Simulation summary

formula  system  functional  remark  BE(N 1s) relative to E_vac of the surface prior to adsorption (single-line experimental calibration) [eV]
bare Si(100), with buckled dimers (p(2×2))  N atom (bonded to 3 Si of the surface) of reacted NF3 (split into N (on Si) and 3 × F (on Si)), coverage 0.85 per nm²  r2SCAN ΔSCF on r2SCAN+rVV10 geometries  other products may be lower  402.39